amorphous InGaZnO4, Zn atom (neighbours O at 1.86, 1.92 and 2.14 Å; H at 1.70 Å; nearest metal In at 2.97 Å; 1.7 Å from the defect) at an O vacancy holding one H (charge +1; as H on metal; the missing O was bonded to 1 In and 3 Zn; nearest metals Zn at 1.8 Å, Zn at 2.0 Å, In at 2.2 Å, Zn at 2.6 Å and Ga at 3.3 Å); HSE06 on r2SCAN geometries (remark: such values missed their lab check; a learned potential made the glass); QCC C_Q for Zn-67: 29.3 MHz; electric field gradient asymmetry parameter: 0.36
a-SiO2 with an OH site density of 4.1 sites/nm², MoCl5 adsorbed on a full inhibitor layer of trimethoxy(propyl)silane (bound by Si(nPr)(OMe)3 + H* → SiC5H13O2* + CH4O; 2.8 per nm²), less one molecule per cell,, 1.45 nm² surface unit cell, gas-phase pressure of 10 Pa; transition-state theory on r2SCAN+rVV10 (remark: not checked against measurements; one patch of a glass that a learned potential made; the slab has a lower form; with estimated vibrations); log10 of the equilibrium site occupancy (fraction of sites) by the intact molecule at 400 °C, neglecting reactions: -5.6
bare Ru(0001), reaction RuO4 → RuO3* + O* at a full inhibitor layer of isopropanol (bound by iPrOH → C3H7O* + ½ H2; 3.8 per nm²), 1.57 nm² cell, gas at 10 Pa; transition-state theory on optB88-vdW//r2SCAN+rVV10 (remark: not checked against measurements; an upper limit; the inhibitors move aside, over an unknown barrier; with estimated vibrations); log10 of the net rate per site in s⁻¹ at 150 °C, ignoring competing reactions: 4.3; log10 of the net rate per site in s⁻¹ at 250 °C, ignoring competing reactions: 4.3; log10 of the net rate per site in s⁻¹ at 350 °C, ignoring competing reactions: 4.2